Simulation summary

Crystal	Space group	System	Theory	Result
H3 Li2 Na1	P-3m1, #164	+1% [11-20] uniaxial strain	MACE-MPA-0 (machine-learned potential)	E_strained − E_unstrained 0.219 meV per atom; uniaxial normal stress (compression negative) 0.700 GPa
ilmenite potassium metaantimonate	-	+2.25% [0001]/[11-20] shear strain	GGA-PBE	E_strained − E_unstrained 0.540 meV per atom; σ_shear 0.472 GPa